DFT results

With PET-OMAD-S (machine-learned potential), we obtain for rock-salt SnSe (Fm-3m) a shear modulus (Hill average) of 22.42 GPa, a Young's modulus (Hill average) of 59.40 GPa, an elastic constant C11 of 136.3 GPa, an elastic constant C12 of 16.61 GPa, an elastic constant C44 of 9.94 GPa and a Poisson's ratio (Hill average) of 0.325. In the lab, SnSe (Pnma) shows a Young's modulus of 26.4 GPa (ultrasonic pulse echo). In the lab, SnSe (α, Pnma) shows a shear modulus of 16 GPa and a Poisson's ratio of 0.22. With revPBE, we obtain for tetragonal diplatinum silicide (-1.5% biaxial strain in the (001) plane) a lowest optical phonon at the zone centre (negative if imaginary) of 119.3 cm⁻¹. With optB88-vdW, we obtain for the mercury beryllium phosphide HgBe₂P₂ (P3̄m1) a volume of 16 Å³ per atom. With PBE, we obtain for ZnO (zinc(II) oxide) (F4̄3m) (+1.5% biaxial strain in the (001) plane) an energy relative to the unstrained cell of 1.060 meV/atom and a mean in-plane stress, positive in tension of 1.225 GPa. With PET-OMat-S (machine-learned potential), we obtain for ZrVWC2 (R3m) a volume of 12 Å³ per atom. Calculations on cubic boron monoarsenide (F4̄3m) (+3% biaxial strain in the (001) plane) with PBEsol yield a calculated band gap of 0.5 eV. Experiment gives unstrained BAs (zincblende, F-43m) a band gap of 1.82 eV. Calculations on the lithium silver germanide LiAgGe (P6₃/mmc) with PBEsol yield a lowest optical phonon at the zone centre (negative if imaginary) of 32.01 cm⁻¹, a resistivity from phonons at 300 K (in the basal plane) of 23.61 μΩ cm, a resistivity from phonons at 300 K (along c) of 17.94 μΩ cm, an electron-phonon coupling constant λ of 0.780 and an electrons' mean free path at 300 K of 5.986 nm. With GW (G0W0 from PBE), we obtain for berndtite (tin(IV) sulfide) (P3̄m1) (+1% biaxial strain in the (0001) plane) a calculated band gap of 1.8 eV. Experiment gives unstrained SnS2 (berndtite, P-3m1) a band gap of 2.1 eV.